First-principles data

Calculations on C4H12N6 (space group P21/c) with r²SCAN+SOC yield a SOC-induced valence-band spin splitting of 0.00 meV, a valence-band spin-splitting coefficient α of 0.00 eV Å, a spin splitting ΔCB of 0.00 meV and a spin-splitting strength α in the conduction band of 0.00 eV Å.
With r²SCAN+SOC, we obtain for Nb3TeCl7 (space group #164) a SOC-induced valence-band spin splitting of 0.00 meV, a valence-band spin-splitting coefficient α of 0.00 eV Å, a spin splitting ΔCB of 0.00 meV and a spin-splitting strength α in the conduction band of 0.00 eV Å.
Calculations on K2ZnSiTe4 (space group I-42m) with r²SCAN+SOC yield a SOC-induced valence-band spin splitting of 0.00 meV, a spin splitting ΔCB of 0.00 meV and a spin-splitting strength α in the conduction band of 0.11 eV Å.
With r²SCAN+SOC, we obtain for PbCdO3 (space group R-3) a SOC-induced valence-band spin splitting of 0.00 meV, a valence-band spin-splitting coefficient α of 0.00 eV Å, a spin splitting ΔCB of 0.00 meV and a spin-splitting strength α in the conduction band of 0.00 eV Å.
Calculations on La7ScAl8O24 (space group #221) with r²SCAN+SOC yield a SOC-induced valence-band spin splitting of 0.00 meV, a valence-band spin-splitting coefficient α of 0.00 eV Å, a spin splitting ΔCB of 0.00 meV and a spin-splitting strength α in the conduction band of 0.00 eV Å.
Calculations on Na3PaO4 (space group #69) with r²SCAN+SOC yield a SOC-induced valence-band spin splitting of 0.00 meV, a valence-band spin-splitting coefficient α of 0.00 eV Å, a spin splitting ΔCB of 0.00 meV and a spin-splitting strength α in the conduction band of 0.00 eV Å.
Calculations on C8H13NO6 (space group #4) with r²SCAN+SOC yield a SOC-induced valence-band spin splitting of 0.00 meV and a spin splitting ΔCB of 0.00 meV.
Calculations on KSbP2S6 (space group P21) with r²SCAN+SOC yield a SOC-induced valence-band spin splitting of 0.00 meV, a valence-band spin-splitting coefficient α of 0.06 eV Å and a spin splitting ΔCB of 93 meV.
Calculations on Li3GaH6 (space group #14) with r²SCAN+SOC yield a SOC-induced valence-band spin splitting of 0.00 meV, a valence-band spin-splitting coefficient α of 0.00 eV Å, a spin splitting ΔCB of 0.00 meV and a spin-splitting strength α in the conduction band of 0.00 eV Å.
With r²SCAN+SOC, we obtain for Ba3NCl3 (space group #12) a SOC-induced valence-band spin splitting of 0.00 meV, a valence-band spin-splitting coefficient α of 0.00 eV Å, a spin splitting ΔCB of 0.00 meV and a spin-splitting strength α in the conduction band of 0.00 eV Å.
Calculations on Cs3Au3As2 (space group #166) with r²SCAN+SOC yield a SOC-induced valence-band spin splitting of 0.00 meV, a valence-band spin-splitting coefficient α of 0.00 eV Å, a spin splitting ΔCB of 0.00 meV and a spin-splitting strength α in the conduction band of 0.00 eV Å.
With r²SCAN+SOC, we obtain for C12H19N3O3 (space group #4) a SOC-induced valence-band spin splitting of 0.00 meV and a spin splitting ΔCB of 0.00 meV.